Computed values

r²SCAN+U gives LiFe3O5 (space group P2_1) a site magnetic moment (max.) of 3.66 μB, a net magnetization of 0.00 T and a magnetic energy difference ΔE = E_other − EFM (lowest-energy other order) of -279 meV per magnetic atom.
r²SCAN gives V2ReO6 (space group P-31m) a site magnetic moment (max.) of 1.25 μB, a net magnetization of 0.65 T, an abs((N_↑ − N_↓)/(N_↑ + N_↓)) at EF of 99 % and a magnetic energy difference ΔE = E_other − EFM (lowest-energy other order) of 10 meV per magnetic atom.
r²SCAN+U predicts that CoMnF8 (space group C2/m) has a magnetization M of 0.40 μ_B/atom.
r²SCAN predicts that Na2LiCuMo2O8 (space group C2/m) has a formation enthalpy of -2.02 eV atom⁻¹.